First-principles data

cubic diamond (C), substitutional Cl, defect charge of +1 by GGA-PBEsol (remark: from a small supercell, whose images affect the defect strongly; the force constants are rough) → on-site force constant of Cl (softest direction) 30.9 eV/Å², on-site force constant of Cl (intermediate direction) 30.9 eV/Å², on-site force constant of Cl (stiffest direction) 32.4 eV/Å²
GaP, substitutional Cl on the P site, defect charge of +2 by r²SCAN → on-site force constant of Cl (in any direction) 2.5 eV/Å²
zincblende SiC, substitutional Cl on the C site, defect charge of +3 by r²SCAN → on-site force constant of Cl (in any direction) 11.1 eV/Å²
monoclinic Ga<sub>2</sub>O<sub>3</sub>, substitutional Cl on the O site, +1 charged defect at the 3-coordinated O site linking two Ga-centered octahedra by GGA-PBEsol → on-site force constant of Cl (softest direction) 6.7 eV/Å², on-site force constant of Cl (intermediate direction) 7.9 eV/Å², on-site force constant of Cl (stiffest direction) 13.8 eV/Å²
InAs, substitutional Cl on the As site, defect charge of +2 by r²SCAN (remark: the host's gap nearly or wholly closes in this functional) → on-site force constant of Cl (in any direction) 1.4 eV/Å²
GaAs, substitutional Cl on the As site, defect charge of +2 by HSE (remark: rough, as a distortion around the defect is nearly unstable) → on-site force constant of Cl (in any direction) 1.7 eV/Å²
AlN, Cl interstitial, defect charge of +1 by GGA-PBEsol → on-site force constant of Cl (softest direction) 4.1 eV/Å², on-site force constant of Cl (intermediate direction) 18.0 eV/Å², on-site force constant of Cl (stiffest direction) 35.9 eV/Å²